Task: estimate the DFT-HSE06 result for Ca2ZnO3 (Pnma).
Answer: ρ_calc 4.248 g cm⁻³, average nearest-neighbor distance 2.111 angstrom, lattice parameter along the a axis 7.050 angstrom, unit cell dimension b 3.268 angstrom, cell length c 13.13 angstrom and avg. 1NN shell distance (Ca site) 2.432 angstrom

Q: What does DFT-r2SCAN give for CuPt2NiAl4 (Cmmm)?
A: The ρ_calc is 9.626 g cm⁻³, the average nearest-neighbor distance is 2.549 angstrom, the lattice parameter along the a axis is 6.048 angstrom, the unit cell dimension b is 11.85 angstrom, the cell length c is 2.987 angstrom and the average Cu-site bond length (14 nearest neighbors) is 2.747 angstrom.

Task: estimate the DFT-r2SCAN result for CaNiPd (Imma).
Answer: ρ_calc 6.725 g cm⁻³, average nearest-neighbor distance 2.712 angstrom, lattice parameter along the a axis 5.055 angstrom, unit cell dimension b 5.458 angstrom, cell length c 7.346 angstrom and average Pd-site bond length (12 nearest neighbors) 2.845 angstrom

Task: estimate the DFT-HSE06 result for CsNaHgO2 (I4mm).
Answer: ρ_calc 5.210 g cm⁻³, average nearest-neighbor distance 2.183 angstrom, lattice parameter along the a axis 4.246 angstrom, cell length c 13.74 angstrom and average Na-site bond length (5 nearest neighbors) 2.912 angstrom

Q: What does r2SCAN+D3(BJ) give for V3S4Se2 (P3m1)?
A: The ρ_calc is 4.415 g cm⁻³, the average nearest-neighbor distance is 2.381 angstrom, the lattice parameter along the a axis is 3.301 angstrom, the cell length c is 17.50 angstrom and the average V-site bond length (6 nearest neighbors) is 2.399 angstrom.

Task: estimate the DFT-r2SCAN result for KNaTl2Si2 (P4mm).
Answer: ρ_calc 5.174 g cm⁻³, average nearest-neighbor distance 3.046 angstrom, lattice parameter along the a axis 4.657 angstrom, cell length c 7.800 angstrom and average Tl-site bond length (4 nearest neighbors) 2.884 angstrom

Q: What does DFT-r2SCAN give for CsSbTe2 (R3m)?
A: The ρ_calc is 5.300 g cm⁻³, the average nearest-neighbor distance is 3.292 angstrom, the lattice parameter along the a axis is 4.533 angstrom, the cell length c is 26.93 angstrom and the average Cs-site bond length (6 nearest neighbors) is 3.831 angstrom.

Task: estimate the DFT-r2SCAN result for LaPd3Au2 (P6/mmm).
Answer: ρ_calc 12.11 g cm⁻³, average nearest-neighbor distance 2.812 angstrom and La–neighbour distance averaged over the 18 closest atoms 3.419 angstrom

Task: estimate the DFT-r2SCAN result for K2PbBi2 (Ibam).
Answer: ρ_calc 5.309 g cm⁻³, average nearest-neighbor distance 3.269 angstrom, lattice parameter along the a axis 7.655 angstrom, unit cell dimension b 14.73 angstrom, cell length c 7.802 angstrom and Bi–neighbour distance averaged over the 2 closest atoms 3.018 angstrom

Q: What does DFT-r2SCAN give for Au2HgCl2Br2 (C2)?
A: The ρ_calc is 6.750 g cm⁻³, the average nearest-neighbor distance is 2.400 angstrom, the lattice parameter along the a axis is 8.286 angstrom, the unit cell dimension b is 13.09 angstrom, the cell length c is 4.076 angstrom and the conventional unit cell angle β is 113.3 °.

Task: estimate the DFT-r2SCAN result for Mg6SiAl (P4/mmm).
Answer: ρ_calc 2.099 g cm⁻³, average nearest-neighbor distance 3.018 angstrom, lattice parameter along the a axis 4.286 angstrom, cell length c 8.654 angstrom and average Si-site bond length (12 nearest neighbors) 3.020 angstrom

Task: estimate the DFT-PBEsol result for BaSnF4 (P4/mmm).
Answer: ρ_calc 5.203 g cm⁻³, average nearest-neighbor distance 2.552 angstrom, lattice parameter along the a axis 4.218 angstrom, cell length c 5.957 angstrom and average Sn-site bond length (8 nearest neighbors) 2.537 angstrom
As measured, BaSnF4 (tetragonal, P4/nmm) has a density of 5.15 g/cm³ (X-ray density).

Q: What does DFT-r2SCAN give for Y3ZnAl3Si2 (P-62m)?
A: The ρ_calc is 4.428 g cm⁻³, the average nearest-neighbor distance is 2.734 angstrom, the lattice parameter along the a axis is 7.000 angstrom, the cell length c is 4.146 angstrom and the average Zn-site bond length (9 nearest neighbors) is 2.731 angstrom.

Q: What does r2SCAN+D3(BJ) give for ZrGe3S2Se6 (Pm)?
A: The ρ_calc is 4.994 g cm⁻³, the average nearest-neighbor distance is 2.490 angstrom, the lattice parameter along the a axis is 6.322 angstrom, the unit cell dimension b is 3.558 angstrom, the cell length c is 12.52 angstrom and the conventional unit cell angle β is 90.47 °.

Task: estimate the DFT-r2SCAN result for NaInO2 (I-42d).
Answer: ρ_calc 4.566 g cm⁻³, average nearest-neighbor distance 2.129 angstrom, lattice parameter along the a axis 5.452 angstrom and average In-site bond length (4 nearest neighbors) 2.063 angstrom

Q: What does DFT-r2SCAN give for AgTlGeCl6 (P312)?
A: The ρ_calc is 3.798 g cm⁻³, the average nearest-neighbor distance is 2.462 angstrom, the lattice parameter along the a axis is 6.703 angstrom, the cell length c is 6.714 angstrom and the avg. 1NN shell distance (Cl site) is 2.320 angstrom.